Simulation summary

| Compound | System | Theory | Remark | Result |
|---|---|---|---|---|
| Si dangling-bond defect of the Si_2O≡Si type near the interface of HfSiO₄ on Si(001) | 0.7 Å into the Si from interface 1, the upper (001) face of Si against HfSiO4, total charge 0, reaction: Si-H + HF → Si-F + H2 | DFT (r2SCAN) | one path at one site in one model; not checked against measurements | energy of the initial state relative to the neutral passivated site alone and HF in the gas -0.01 eV; energy of the transition state relative to the neutral passivated site alone and HF in the gas 0.47 eV; energy of the final state relative to the neutral passivated site alone and HF in the gas -1.01 eV; reaction energy from separated reactants to separated products -1.27 eV |
| threefold-coordinated Ga with a dangling bond, bonded to two As and one O, near the interface of Al₂O₃ on the Ga-terminated GaAs(001) surface | 0.8 Å into the GaAs from interface 1, the upper cation-terminated (001) face of GaAs against Al2O3, total charge 0, reaction: among the atoms of Ga-H + HF, a step that breaks Ga-H, Al-O, Al-O, O-Al and F-H and forms Ga-O, O-Al, O-Al, Al-F, Al-F, Al-O, Al-O and H-H | r2SCAN+rVV10 | one path at one site in one model; the start is hardly a minimum; not checked against measurements | energy of the initial state relative to the neutral passivated site alone and HF in the gas 0.62 eV |
| SiO2 on Si0.5Ge0.5(001) strained to Si | Si dangling bond (backed by two Si and one Ge, a centre of the Pb family) near the interface, 0.9 Å into the Si0.5Ge0.5 from interface 1, total charge 0, reaction: Si-H + HF → Si-F + H2 | DFT (r2SCAN) | one path at one site in one model; not checked against measurements | energy of the initial state relative to the neutral passivated site alone and HF in the gas -0.35 eV; energy of the transition state relative to the neutral passivated site alone and HF in the gas 1.17 eV; reaction energy from separated reactants to separated products -0.99 eV |